According to HSE06 ΔSCF on r²SCAN+rVV10 geometries, a surface O atom (bonded to H and Si, and to Al of the adsorbate; donating an H bond to O; 0.1 Å below the adsorbate-free surface's top heavy atom) beside intact adsorbed AlHMe2 on amorphous SiO2 with 4.1 OH per nm² (coverage 0.69 per nm²) (remark: its lab check passed, but had no case like this; one small patch, and a learned potential made the glass; the surface is metastable, as it has a lower form; at best metastable, as a reacted form is lower) has a core-level O 1s binding energy (from the vacuum level of the adsorbate-free surface, calibrated to one measured line) of 538.88 eV and a core-level O 1s binding-energy shift (relative to the substrate's own line) of 0.71 eV.